Simulation summary

Compound; Symmetry; Case; Theory; Remark; Result
β-phase ZrF4(100) with a single added ZrF4 unit; -; reaction Zr(CH3)2* + F* + Al(CH3)3(g) → Zr(CH3)3* + AlF(CH3)2(g) at the added Zr atom (originally bonded to 6 F), in-plane supercell area: 1.54 nm2; HSE06-D3(BJ)//r2SCAN+rVV10; not checked against measurements; energy change on ligand uptake 0.34 eV
dissociative attachment (e + TiCl → Ti⁻ + Cl, gas phase); -; -; B2GP-PLYP-D3(BJ)//ωB97X-D3(BJ); not checked against measurements; thermodynamic energy threshold E_thr at 0 K 4.39 eV
NH2/H-terminated Si(100)-(2×1) (one of each per dimer, all NH2 on the same side of the dimer row); -; cell's unreacted N-H bonds (2, held in place) around the step N-H* + SiMe3(NMe2) → N-SiMe3* + HNMe2, slab model with a cell area of 1.2 nm²; PBEsol Born charges; "not checked against measurements; rough, from few k-points"; total IR intensity of their stretching modes before the reaction step (electric field normal to the surface) 4 km/mol
Ru(tmm)(CO)3 adsorbed on Ru(0001) precovered with 10.1 O per nm²; -; 1.59 nm² cell, tmm: trimethylenemethane; RPBE//rev-vdW-DF2; the same calculation in rev-vdW-DF2 missed its lab check on clean surfaces; binding energy to the surface (negative if bound) 1.10 eV
amorphous In-Ga-Zn oxide (In:Ga:Zn = 2:2:1); -; "O atom (bonded to 1 In and 2 Ga; 2.04 Å from the defect) at interstitial H (charge -1; as a hydroxyl; nearest metals Ga at 2.5 Å, In at 2.7 Å, Ga at 3.2 Å, In at 3.2 Å and Ga at 3.5 Å)"; r2SCAN; "not checked against measurements; a learned potential made the glass; it may ionize in a larger cell; metals trap two of the electrons, and in HSE06 such forms are almost never as stable as charge +1; includes a lasting rearrangement of the glass; without the cell's charged background, about 0.2 eV higher per unit of positive charge; with the core hole its sign may differ"; "initial-state ΔBE(O 1s) vs. the O mean in the defect-free film -0.35 eV; initial-state ΔBE(O 1s) vs. the same atom without the defect -0.57 eV"
Mg on In's site with added H near the interface of amorphous HfO2 on amorphous In2O3; -; 3.0 Å into the amorphous In2O3 from interface 1; HISS; "one site in one model; a metastable level in HSE06; the glass itself may hold the carrier; its depth differs with its charge; the same calculation in HSE06 missed its lab check"; E_t − E_v (+2/+1), a-In2O3 2.38 eV
amorphous InGaZnO4 of low density (5.24 g/cm³); -; "In atom (bonded to 6 O; 3.99 Å from the defect) at an O vacancy (charge 0; the missing O was bonded to 1 Ga and 2 Zn; nearest metals Ga at 1.6 Å, Zn at 1.7 Å, Zn at 2.1 Å, Zn at 2.9 Å and Ga at 3.0 Å)"; HSE06 on r2SCAN geometries; "such values missed their lab check, which had only other elements; a learned potential made the glass; includes a lasting rearrangement of the glass"; C_Q (e²qQ/h) of ¹¹⁵In 330 MHz
surface reaction MoBr* + H* = Mo* + HBr* on the (321) facet of Mo; -; -; RPBE//rev-vdW-DF2; "no saddle, and the path may rise further; the top lies below the separated reactants or products"; maximum energy along the proposed reaction path, relative to the separately adsorbed reactants 2.00 eV
Mg-substituted rutile TiO2 (8-f.u. supercell, 1 Mg_Ti, 1 oxygen vacancy); -; most energetically favorable configuration examined, (001) film with -2% biaxial misfit strain, symmetry Cm, ideal rutile parent-cell axes a ≤ b; PBEsol on r2SCAN+rVV10 geometries; not checked against measurements; "average a-axis dynamical effective charge of magnesium 2.38 e; mean Mg BEC along b 2.38 e; ⟨Z*_cc⟩ of Mg 2.36 e; average a-axis dynamical effective charge of titanium 5.67 e; mean Ti BEC along b 5.67 e; ⟨Z*_cc⟩ of Ti 6.41 e"
monoclinic (P21/c) HfO2 with Si on 3.12% of the cation sites and Ti on 3.12% of the cation sites; -; stress-free, one quasi-random Hf30SiTiO64 cell; LDA; not checked against measurements; calculated electronic band gap (counting any defect levels) 3.0 eV
bare, unpassivated (110) RuAl; -; Si atom (bonded to 2 H and 2 N, and to 2 Ru of the surface) of intact adsorbed SiH2(NMe2)2, at a coverage of 1.00/nm²; PBEsol ΔSCF on r2SCAN+rVV10 geometries; "its lab check passed, but had no case like this; at best metastable, as a reacted form is lower"; binding energy of the Si 2p3/2 photoemission line (zero at the Fermi level, calibrated using one measured line) 100.01 eV
the gas-phase dissociative ionization e⁻ + GeMe(vinyl) → GeMe⁺ + C2H3 + 2 e⁻; -; -; r2SCAN-D4//ωB97X-D3(BJ); not checked against measurements; thermodynamic energy threshold E_thr at 0 K 10.11 eV
BaAg5; P6/mmm; -; r2SCAN + Boltzmann transport; this method missed its lab check; "a-axis phonon-limited resistivity at 295 K 38.2 μΩ·cm; ρ_c(295 K), phonon-limited 12.5 μΩ·cm; phonon-limited electrical resistivity at 295 K, averaged over directions 22.6 μΩ·cm"
ferroelectric lithium tantalate; R3c; interstitial Ru atom; r2SCAN with HSE06 band edges; "a lower state may be missing; such peaks were too low in GaN"; vertical emission energy for radiative hole capture by the +2 state 1.84 eV
clean AlAs(110); -; "band of the rock of CH3 bonded to C (the 2nd highest in wavenumber of 3 such; 2 modes per cell) at the reacting site after the step AsH2C(CH3)3(g) → AsHC(CH3)3* + H* (at two bonded surface atoms (bare Al and bare As)), slab model with a cell area of 1.4 nm²"; rev-vdW-DF2; "not checked against measurements; the product may have lower forms"; IR band intensity per simulation cell (electric field along the surface normal) 0.8 km/mol
Cu native-oxide surrogate, Cu2O(100) with 5.6 bridging OH per square nanometer; -; "reaction O-[C3H9Si]* + Ru(EtCp)2 → O-Ru(EtCp)* + [C3H9Si]EtCp (Ru(EtCp)2 = bis(ethylcyclopentadienyl)ruthenium) at a full inhibitor layer of (dimethylamino)trimethylsilane (bound by SiMe3(NMe2) + H* → SiC3H9* + C2H7N; 2.8 per nm²), less one molecule per cell,, lateral cell area 1.43 nm², under 10 Pa of gas"; transition-state theory on r2SCAN+rVV10; "not checked against measurements; from a constrained structure, not a true saddle; the final products' energy is unknown; with estimated vibrations"; "log10(net TOF / s⁻¹) at 150 °C, without competing reactions -51.9; log10(net TOF / s⁻¹) at 250 °C, without competing reactions -42.3; log10(net TOF / s⁻¹) at 350 °C, without competing reactions -35.7"